Simulation summary

r2SCAN meta-GGA predicts that Be₂B₂O₅ (C2/c) has a formation energy per atom of -2.70 eV per atom.